When P₂FeGaO₆ [R3m] is calculated with DFT-PBEsol, the density is 3.724 g/cm³, the mean distance to the nearest neighbour is 1.701 Å, the lattice constant a is 5.395 Å, the lattice constant c is 15.04 Å and the mean distance from the P site to its 3 nearest neighbours is 1.654 Å.

Measurements on GeTe (R3m) find a density of 6.14 g/cm³. We ran rVV10 on GeTe [P63/mmc] and found that its density is 5.761 g/cm³, its mean distance to the nearest neighbour is 3.070 Å, its lattice constant a is 4.247 Å, its lattice constant c is 7.390 Å and its shortest distance from Ge to another atom is 3.070 Å.

We ran DFT (r2SCAN) on NbTaC [P3m1] and found that its density is 11.32 g/cm³, its mean distance to the nearest neighbour is 2.192 Å, its lattice constant a is 3.123 Å, its lattice constant c is 4.964 Å and its mean distance from the Nb site to its 3 nearest neighbours is 2.202 Å.

We ran DFT-PBE on TaPb₂FeO₆ [Fm-3m] and found that its density is 9.398 g/cm³, its mean distance to the nearest neighbour is 2.176 Å, its lattice constant a is 8.083 Å and its mean distance from the Fe site to its 6 nearest neighbours is 2.041 Å.

In the lab, NbO2 (tetragonal, I41/a) at ambient pressure shows a density of 5.9 g/cm³ (theoretical density). We ran DFT (r2SCAN) on NbO₂ [I4₁/amd] (at 6 GPa) and found that its density is 6.035 g/cm³, its mean distance to the nearest neighbour is 1.994 Å and its shortest distance from Nb to another atom is 1.994 Å.

We ran DFT-PBEsol on cubic NbCaO₃ and found that its density is 4.765 g/cm³, its mean distance to the nearest neighbour is 2.155 Å, its lattice constant a is 3.981 Å and its mean distance from the Ca site to its 12 nearest neighbours is 2.815 Å.

When Y₄Te₃ [R-3m] is calculated with r2SCAN+rVV10, the density is 5.776 g/cm³, the mean distance to the nearest neighbour is 3.053 Å, the lattice constant a is 4.172 Å, the lattice constant c is 42.25 Å and the mean distance from the Y site to its first shell of neighbours is 3.064 Å.

We ran DFT-PBEsol on Cr₄CuCoO₈ [F-43m] (remark: not the ground state; doubtful) and found that its density is 5.494 g/cm³, its mean distance to the nearest neighbour is 1.939 Å, its lattice constant a is 8.214 Å and its mean distance from the Cr site to its 6 nearest neighbours is 1.964 Å.

We ran DFT-PBEsol on AlSrSi [P-6m2] and found that its density is 3.268 g/cm³, its mean distance to the nearest neighbour is 2.759 Å, its lattice constant a is 4.242 Å, its lattice constant c is 4.652 Å and its mean distance from the Si site to its 3 nearest neighbours is 2.449 Å.

When Sr2ZrSnO6 [P4/mmm] is calculated with DFT (r2SCAN), the density is 5.755 g/cm³, the mean distance to the nearest neighbour is 2.210 Å, the lattice constant a is 4.120 Å, the lattice constant c is 8.181 Å and the mean distance from the Sr site to its 4 nearest neighbours is 2.875 Å.

When Rh2LaGe2 (I4/mmm) is measured, a = 4.184, c = 10.541 Å (CeAl2Ga2 type). When Rh₂LaGe₂ [I4/mmm] is calculated with DFT-PBEsol, the density is 8.945 g/cm³, the mean distance to the nearest neighbour is 2.606 Å, the lattice constant a is 4.151 Å, the lattice constant c is 10.56 Å and the mean distance from the Rh site to its 4 nearest neighbours is 2.451 Å.

When Ga₂PAs [P3m1] is calculated with DFT (LDA), the density is 4.906 g/cm³, the mean distance to the nearest neighbour is 2.365 Å, the lattice constant a is 3.886 Å, the lattice constant c is 19.05 Å and the mean distance from the Ga site to its 4 nearest neighbours is 2.380 Å.

When Pd₃PtSi₄ [Amm2] is calculated with DFT-PBEsol, the density is 9.248 g/cm³, the mean distance to the nearest neighbour is 2.445 Å, the lattice constant a is 3.348 Å, the lattice constant b is 6.770 Å, the lattice constant c is 9.927 Å and the mean distance from the Pd site to its first shell of neighbours is 2.686 Å.

We ran DFT-PBEsol on HgZnSSe [R3m] and found that its density is 6.553 g/cm³, its mean distance to the nearest neighbour is 2.405 Å, its lattice constant a is 4.073 Å, its lattice constant c is 19.95 Å and its mean distance from the Zn site to its 4 nearest neighbours is 2.431 Å.

We ran DFT (r2SCAN) on IrNi3GeSi3 [Pm] and found that its density is 8.426 g/cm³, its mean distance to the nearest neighbour is 2.311 Å, its lattice constant a is 5.246 Å, its lattice constant b is 3.385 Å, its lattice constant c is 5.828 Å and its β of the conventional cell is 90.28 °.

When In3Al2NP4 [R3m] is calculated with DFT-PBEsol, the density is 4.204 g/cm³, the mean distance to the nearest neighbour is 2.309 Å, the lattice constant a is 3.912 Å, the lattice constant c is 47.94 Å and the mean distance from the In site to its 4 nearest neighbours is 2.451 Å.

We ran DFT-PBEsol on Hf₂SrPbO₆ [P4/mmm] and found that its density is 9.002 g/cm³, its mean distance to the nearest neighbour is 2.216 Å, its lattice constant a is 4.100 Å, its lattice constant c is 8.205 Å and its mean distance from the Hf site to its 6 nearest neighbours is 2.051 Å.

We ran DFT-PBEsol on Al₆C₅ [C2/m] and found that its density is 3.148 g/cm³, its mean distance to the nearest neighbour is 2.023 Å, its lattice constant a is 5.223 Å, its lattice constant b is 8.983 Å, its lattice constant c is 5.277 Å and its β of the conventional cell is 109.0 °.

When B2 InPd (-3% uniaxial strain along [110]) is calculated with DFT-PBEsol, the density is 10.81 g/cm³, the mean distance to the nearest neighbour is 2.787 Å, the shortest distance from In to its first shell of neighbours is 2.787 Å, the longest distance from In to its first shell of neighbours is 2.826 Å and the mean transverse strain is 1.306 %.

We ran DFT-PBEsol on PbZrSr₂O₆ [Amm2] and found that its density is 6.436 g/cm³, its mean distance to the nearest neighbour is 2.163 Å, its lattice constant a is 8.329 Å, its lattice constant b is 5.910 Å, its lattice constant c is 5.972 Å and its mean distance from the Pb site to its 4 nearest neighbours is 2.107 Å.

We ran DFT-PBE on ScLuO₃ [I4/mcm] and found that its density is 7.190 g/cm³, its mean distance to the nearest neighbour is 2.099 Å, its lattice constant a is 5.605 Å, its lattice constant c is 7.879 Å and its mean distance from the Lu site to its 4 nearest neighbours is 2.348 Å.

Measurements on CrNaRb2F6 (Fm-3m) find a = 8.418 Å (cubic elpasolite). We ran DFT-PBE on elpasolite CrNaRb₂F₆ and found that its density is 3.809 g/cm³, its mean distance to the nearest neighbour is 2.201 Å, its lattice constant a is 8.562 Å and its mean distance from the Na site to its 6 nearest neighbours is 2.338 Å.

We ran DFT-PBE on CsCl-type GaCo (+1% biaxial strain in the (110) plane) and found that its density is 8.825 g/cm³, its mean distance to the nearest neighbour is 2.491 Å, its shortest distance from Ga to its first shell of neighbours is 2.491 Å, its longest distance from Ga to its first shell of neighbours is 2.520 Å and its strain normal to the (110) plane is -0.793 %.

Experimentally, K0.5Bi0.5TiO3 (alloy, tetragonal, P4mm) has a density of 5.77 g/cm³ (ceramic, 298 K, X-ray density, powder XRD Rietveld). We ran DFT-PBEsol on Ti₂BiKO₆ [I-42m] and found that its density is 6.261 g/cm³, its mean distance to the nearest neighbour is 2.075 Å, its lattice constant a is 5.439 Å, its lattice constant c is 7.887 Å and its mean distance from the Bi site to its 12 nearest neighbours is 2.745 Å.

We ran DFT-PBEsol on HgMgSe₂ [R-3m] and found that its density is 7.259 g/cm³, its mean distance to the nearest neighbour is 2.773 Å, its lattice constant a is 3.967 Å, its lattice constant c is 19.28 Å and its mean distance from the Hg site to its 6 nearest neighbours is 2.849 Å.

When VMoSe₄ [P-6m2] is calculated with rev-vdW-DF2, the density is 6.314 g/cm³, the mean distance to the nearest neighbour is 2.516 Å, the lattice constant a is 3.312 Å, the lattice constant c is 12.81 Å and the mean distance from the Se site to its 3 nearest neighbours is 2.516 Å.

We ran DFT-PBEsol on Ga₂NSb [R3m] and found that its density is 6.207 g/cm³, its mean distance to the nearest neighbour is 2.154 Å, its lattice constant a is 3.536 Å, its lattice constant c is 20.40 Å and its mean distance from the N site to its 4 nearest neighbours is 2.058 Å.

When Ir₂PdRuGe₄ [Pm] is calculated with DFT-PBEsol, the density is 12.04 g/cm³, the mean distance to the nearest neighbour is 2.474 Å, the lattice constant a is 5.704 Å, the lattice constant b is 3.311 Å, the lattice constant c is 6.446 Å and the β of the conventional cell is 90.33 °.

When SnHgBa₂H₈ [P4mm] is calculated with PBE+D3(BJ), the density is 5.911 g/cm³, the mean distance to the nearest neighbour is 2.193 Å, the lattice constant a is 4.086 Å, the lattice constant c is 10.13 Å and the mean distance from the Hg site to its 5 nearest neighbours is 2.034 Å.

We ran DFT (r2SCAN) on SnHf₃O₈ [P-43m] and found that its density is 9.794 g/cm³, its mean distance to the nearest neighbour is 2.058 Å, its lattice constant a is 5.099 Å and its mean distance from the Sn site to its 4 nearest neighbours is 1.971 Å.

When WSTe [P6₃mc] is calculated with PBE+D3(BJ), the density is 9.318 g/cm³, the mean distance to the nearest neighbour is 2.523 Å, the lattice constant a is 3.319 Å, the lattice constant c is 12.83 Å and the mean distance from the W site to its 6 nearest neighbours is 2.572 Å.

We ran DFT-PBEsol on CaGe₂ [I4/mmm] and found that its density is 4.792 g/cm³, its mean distance to the nearest neighbour is 2.822 Å, its lattice constant a is 3.531 Å, its lattice constant c is 10.30 Å and its shortest distance from Ca to another atom is 3.079 Å.